At the r²SCAN level, ordered Ba0.5Sr0.5Zn in Pmc21, No. 26 shows an elastic constant (C11) of 41.0 GPa, an elastic constant (C12) of 16.1 GPa, an elastic constant (C13) of 19.0 GPa, an elastic constant (C22) of 29.0 GPa, an elastic constant (C23) of 17.4 GPa and an elastic constant (C33) of 37.6 GPa.
According to r²SCAN, Ba2B6O9(OH)4 in P21, No. 4 has an elastic constant (C11) of 108 GPa, an elastic constant (C12) of 40.9 GPa, an elastic constant (C13) of 34.0 GPa, an elastic constant (C22) of 192 GPa, an elastic constant (C23) of 26.2 GPa and an elastic constant (C33) of 116 GPa.